Zn2MgCa2 (space group P4/mbm, #127), (001) surface plane; PET-MAD (on structures that it relaxed, not DFT); barrier to splitting gaseous NH3 by a learned potential, which relaxed the structures: 0.18 eV; barrier to splitting adsorbed NH3 by a learned potential, which relaxed the structures: 0.83 eV
ScAuO2 (space group R-3m, #166), (01-12) surface plane; r2SCAN meta-GGA; semilocal ionisation energy: 5.09 eV; semilocal electron affinity: 2.80 eV
HfO2: polar orthorhombic HfO2 with 1 C and 3 Si added, and 3 Hf removed, structure ec0b31; r2SCAN meta-GGA; energy from the start: -0.22 eV
Zr2Si2AsTe (space group P4/nmm); r2SCAN meta-GGA; formation energy: -0.86 eV per atom
NbC–HfO2–SiO2 heterostructure with 2.8 nm of HfO2, 0.6 nm of SiO2 and an oxygen plane hosting 1 N; LDA; threshold voltage: -0.240 V; log10 of the gate leakage: -5.02 A/cm²; effective work function: 3.97 eV; work of separation: 5.40 J/m²
Ir3AcB2 (space group C2/m, #12); r2SCAN meta-GGA; formation energy: -0.43 eV per atom
AsTeI (space group P3m1, #156); r²SCAN+rVV10; density: 5.70 g/cm³; energy above competing phases: -30 meV/atom; cohesive energy: 2.44 eV/atom
Mg2SrBa3Te2O12 (space group R3m, #160); derived from a search for surface states (r²SCAN); share of the crystal's semilocal gap that the face keeps: 84 %
Cd2OBr2 (space group P-3m1, #164); r²SCAN+rVV10; volume: 21.2 Å³ per atom
gamma-CuI; PBE0; magnetic moment: 0.00 μB per atom
Zr3AuN2 (space group Cmcm, #63); r2SCAN meta-GGA; formation energy: -1.51 eV per atom
KAsO2 (space group Pbcm, #57); r²SCAN+rVV10; formation energy: -1.71 eV per atom